- Hg2Cd2ZnTe5 [I-4m2], interstitial Fe: r2SCAN+rVV10 change of the cell's net moment with one Fe atom added 3.88 μB